First-principles data

At the r2SCAN level, interfacial Al at coincident Ru(0001)/w-AlN(000-1) (N-terminated) (one solute atom per 0.76 nm², matched at 4:3 surface cells, rotated by 30°, AlN strained by 0.5% and 0.5%) (remark: not checked against measurements; an idealized interface, with no sites tried inside the AlN) shows a segregation energy from a substitutional site in bulk Ru (negative if bound) (most stable site) of -0.61 eV.
According to r2SCAN, Nb solute at the (10-13)[1-210] symmetrical tilt grain boundary in hcp Ru (substituting for Ru 2.6 Å from the boundary plane, one solute atom per 0.67 nm²) (remark: this method missed its lab check) has a segregation energy from a substitutional site in bulk Ru (negative if bound) of 0.03 eV.
At the PBEsol level, Cr at the coincidence interface of Ru(0001) with N-terminated TiN(111) (one solute atom per 1.01 nm², matched at 16:13 surface cells, rotated by 13.9°, TiN strained by 0.3% and 0.3%) (remark: not checked against measurements; an idealized interface, with no sites tried inside the TiN) shows a segregation energy from a substitutional site in bulk Ru (negative if bound) (most stable site) of -0.90 eV.
According to r2SCAN, Cr at the coincidence boundary between Ru (0001) and 3C-SiC (111) terminated by Si (substituting on the most compressed Ru site, one solute atom per 0.76 nm², matched at 4:3 surface cells, rotated by 30°, SiC strained by 1.4% and 1.4%) (remark: not checked against measurements; an idealized interface, with no sites tried inside the SiC) has a segregation energy from a substitutional site in bulk Ru (negative if bound) of -0.06 eV.
According to r2SCAN, Ag at the Ru/Ti coincidence interface (Ru(0001) ∥ Ti(0001)) (one solute atom per 1.01 nm², matched at 16:13 surface cells, rotated by 13.9°, Ti strained by 2.2% and 2.2%) (remark: not checked against measurements; an idealized interface, with no sites tried inside the Ti; a lower structure may exist) has a segregation energy from a substitutional site in bulk Ru (negative if bound) (most stable site) of -0.78 eV.
According to r2SCAN+rVV10, Si at the Ru(0001)/bilayer graphene coincidence interface (substituting for Ru 1.2 Å from the interface plane, one solute atom per 0.82 nm², matched at 13:16 surface cells, rotated by 13.9°, graphene strained by -1% and -1%) (remark: not checked against measurements; an idealized interface, with no sites tried inside the graphene) has a segregation energy from a substitutional site in bulk Ru (negative if bound) of -0.99 eV.
According to RPBE, Al segregated to the coincidence interface between Ru(0001) and N-terminated TaN(0001) in the WC structure (one solute atom per 1.01 nm², matched at 16:13 surface cells, rotated by 13.9°, TaN strained by 2.2% and 2.2%) (remark: not checked against measurements; an idealized interface, with no sites tried inside the TaN) has a segregation energy from a substitutional site in bulk Ru (negative if bound) (most stable site) of -0.89 eV.
At the RPBE level, sulfur at the coincidence-lattice interface between Ru(0001) and the O-terminated (0001) face of α-quartz SiO2 (one solute atom per 0.82 nm², matched at 13:4 surface cells, rotated by 13.9°, SiO2 strained by -0.9% and -0.9%) (remark: not checked against measurements; an idealized interface, with no sites tried inside the SiO2) shows a segregation energy from a substitutional site in bulk Ru (negative if bound) (most stable site) of -2.43 eV.